First-principles data

[r2SCAN+rVV10] TiCl4 adsorbed on bare Au(111), coverage 0.86 per nm², intact (remark: this method missed its lab check; the real surface's reconstruction is left out): adsorption energy, defined as E(adsorbate/surface) − E(surface) − E(free adsorbate) = -0.68 eV
[RPBE//rev-vdW-DF2] CH3N(CH3)CH2CHNCH3 on Si-terminated CoSi2(111) (remark: the same calculation in rev-vdW-DF2 missed its lab check): energy of adsorption (negative = exothermic) = -0.35 eV, formation energy (gas-phase references: CH4, NH3, H2) = 6.61 eV
[r2SCAN+rVV10] SiMe3Cl adsorbed on amorphous InGaZnO4 with 6.9 OH per nm², non-dissociative adsorption, θ = 0.86 nm⁻² (remark: not checked against measurements; partly dissociated, with a bond stretched by over 18%; one small patch, and a learned potential made the glass; the surface is metastable, as it has a lower form; at best metastable, as a reacted form is lower in r2SCAN+rVV10): adsorption energy, defined as E(adsorbate/surface) − E(surface) − E(free adsorbate) = -0.83 eV
[vdW-DF2] hydrogen adatom on a clean aluminum (111) surface, adsorbate surface density 0.91 × 10¹⁸ m⁻² (remark: the same calculation in r2SCAN+rVV10 missed its lab check): adsorption energy, defined as E(adsorbate/surface) − E(surface) − E(free adsorbate) = -2.12 eV, adsorption energy using one-half the total energy of free H2 as the zero = 0.32 eV